{"formula": "fluorite titania", "xc": "PBE+D3(BJ)", "theoretical band-gap energy [eV]": 1.14, "measured": "TiO2 (phase not stated): band gap = 3.0 eV (bulk)"}